[r2SCAN] Au2Zn2In (P4/mbm): plasma frequency = 7.14 eV, rms Fermi velocity ⟨v_F²⟩^(1/2) = 11.5 ×10⁵ m/s, resistivity–mean free path product (ρλ) = 11.5 ×10⁻¹⁶ Ω m², smallest principal plasma frequency = 7.08 eV, maximum plasma frequency = 7.17 eV, ρλ product along the best axis = 11.2 ×10⁻¹⁶ Ω m²
[r2SCAN] strontium lanthanum copper oxide Sr3LaCu2O8 (Amm2): La 5d orbital occupancy per atom = 1.2, centre of gravity of the occupied La 5d states with respect to the Fermi energy = -2.80 eV, La 4f orbital occupancy per atom = 0.2, centre of gravity of the occupied La 4f states with respect to the Fermi energy = -2.03 eV, Cu 3d orbital occupancy per atom = 8.9, centre of gravity of the occupied Cu 3d states with respect to the Fermi energy = -3.80 eV
[r2SCAN] Y3RhIr2 intermetallic (Cmmm): orbital-resolved DOS at EF for Y 4d (eV⁻¹ per Y atom) = 0.17, orbital-resolved DOS at EF for Rh 4d (eV⁻¹ per Rh atom) = 0.43, orbital-resolved DOS at EF for Ir 5d (eV⁻¹ per Ir atom) = 0.35
[r2SCAN+rVV10] C12H16Cl6N2O3 (P2/c): nearest-neighbour H–O distance = 0.98 Å, nearest-neighbour H–N distance = 1.04 Å, nearest-neighbour C–H distance = 1.08 Å, shortest C–C distance = 1.38 Å, nearest-neighbour C–Cl distance = 1.73 Å, nearest-neighbour H–Cl distance = 2.13 Å